| formula | space group | system | functional | volume per atom [Å3/atom] |
|---|---|---|---|---|
| half-Heusler YNiBi | F-43m | -3% biaxial strain in the (001) plane | revPBE | 22.0 |
| ordered WS1.2Se0.8 | Cm, monoclinic | -1.6% biaxial strain parallel to (001) | PET-OMat-S+D3(BJ) (machine-learned potential) | 18.2 |